DFT results

Within r2SCAN, the 16 non-hydroxyl O atoms (those within 4 Å of the defect) at an O vacancy holding two H (charge +2; as one H on metal and a hydroxyl; the missing O was bonded to 1 In, 1 Ga and 1 Zn; nearest metals Ga at 1.8 Å, In at 2.1 Å, Zn at 2.6 Å, Ga at 3.1 Å and Zn at 3.8 Å) in low-density non-crystalline InGaZnO$_{4}$ (mass density 4.75 g/cm³) (remark: not checked against measurements; a learned potential made the glass; without the cell's charged background, about 0.2 eV higher per unit of positive charge) is found to have an initial-state contribution to the mean oxygen 1s binding-energy shift from the same atoms in the absence of the defect of 0.21 eV.